First-principles data

Au3Pd4Hf (I4/mmm) by r2SCAN -> elastic constant C11 221 GPa, elastic constant C12 143 GPa, elastic constant C13 148 GPa, elastic constant C33 209 GPa, elastic constant C44 53.6 GPa, elastic constant C66 68.5 GPa
Rh2SrSb2 (I4/mmm) by r2SCAN -> density of states at the Fermi energy 0.64 per eV per atom